Computed values

According to DFT-PBEsol, the band of the Si-O stretch of OH bonded to Hf and Si (one mode per cell) at the reacting site before the step (O)2HfCl2* + H2O → (O)2HfCl(OH)* + HCl (earlier: HfCl4 binds at O-H and loses Cl as HCl, then the grafted group loses Cl as HCl to another O-H) on amorphous SiO₂ with 4.1 OH/nm² (supercell cross-section 1.5 nm²) (remark: not checked against measurements; one small patch, and a learned potential made the glass) has an integrated IR absorption intensity per cell, polarised along the surface normal of 33 km/mol.